Simulation summary

Q: What does DD-PBE0 on HSE06 geometries give for the (C_N–O_N) defect complex in wurtzite aluminium nitride (charge +1, spin 1/2, about C1 symmetry, nucleus: N with 4 Al at 1.86 to 1.94 Å, 3.08 Å from the atom with the most spin)?
A: The a_iso(¹⁴N) is 6.25 MHz, the ¹⁴N anisotropic hyperfine constant b (A∥ = a + 2b) is 2.92 MHz, the ¹⁴N NQCC is 0.39 MHz and the spin density integrated over the atom's Voronoi cell is 0.053 electrons.

Q: What does HSE06 give for Mg on B's site next to interstitial H in BN in F-43m (charge -1, spin 1/2, about C3v symmetry, nucleus: N with 4 B at 1.56 to 1.57 Å, 3.09 Å from the atom with the most spin) (remark: this charge is never the stable one)?
A: The a_iso(¹⁴N) is 5.46 MHz, the ¹⁴N anisotropic hyperfine constant b (A∥ = a + 2b) is 0.18 MHz, the ¹⁴N NQCC is -0.01 MHz, the spin density integrated over the atom's Voronoi cell is 0.002 electrons and the integrated s spin density inside the atomic PAW sphere is 0.002 electrons.

Q: What does r²SCAN on HSE06 geometries give for the (Cd_Ga–Gaᵢ) defect complex in wurtzite gallium mononitride (charge +1, spin 1/2, about Cs symmetry, nucleus: N with 5 Ga at 2.00 to 2.17 Å, 2.02 Å from the atom with the most spin, mean of 2 alike) (remark: this charge is never the stable one; in a test radical the isotropic part was over 25% off the all-electron value)?
A: The a_iso(¹⁴N) is 35.5 MHz and the ¹⁴N anisotropic hyperfine constant b (A∥ = a + 2b) is 2.76 MHz.